{"formula": "In dangling bond (backed by two P and one O) with Si in place of the In near the interface of Al2O3 on In-terminated InP(001)", "case": "in InP, 0.3 Å from the lower cation-terminated InP(001)/Al2O3 interface (no. 2)", "xc": "HSE06", "remark": "one site in one model; shallow levels aren't counted; the defect moves or rebonds away from this site", "charge state with minimum formation energy at the InP VBM [e]": 2, "stable charge q at the InP conduction-band edge Fermi level position [e]": 1}